Computed values

At the r2SCAN+rVV10 level, the (10-14) surface of ordered Hg0.5Cd0.5S (space group R3m) (terminated by half a layer of HgCd, with 2 S beneath, from the bulk band edges) shows an ionization potential of 5.67 eV.
According to HSE06, the (11-1) surface of lutetium molybdenum oxide LuMoO4 (space group C2/c) (terminated by half a layer of O, with Mo beneath, from the bulk band edges) has an ionization potential of 7.14 eV.
At the r2SCAN+rVV10 level, the (10-14) surface of PbSnTe2 (space group R-3m) (ending in PbSnTe2 over PbSnTe2, from the bulk band edges) shows an ionization potential of 4.37 eV.
At the HSE06 level, the (110) surface of Ge7Si25 (space group P1) (GeSi7-terminated, with 8 Si beneath, from the bulk band edges) shows an ionization potential of 5.13 eV.
At the r2SCAN+rVV10 level, the (001) surface of stannite Cu2HgSiTe4 (terminated by half a layer of Cu, with 2 Te beneath, from the bulk band edges) shows an ionization potential of 4.55 eV.
According to r2SCAN, the (110) surface of platinum indium gallium oxide PtIn6Ga2O8 (space group Fm-3m) (terminated by half a layer of In, with 2 O beneath, from the bulk band edges) has an ionization potential of 4.72 eV.
At the r2SCAN level, the (210) surface of ordered Cd0.25Zn0.75S (space group P-43m) (terminated by half a layer of Zn, with S, Zn (out of CdZn) and S beneath, from the bulk band edges) shows an ionization potential of 6.04 eV.
According to r2SCAN, the (110) surface of brannerite-type copper metavanadate (space group C2/m) (O-terminated, with O and V beneath, from the bulk band edges) has an ionization potential of 7.26 eV.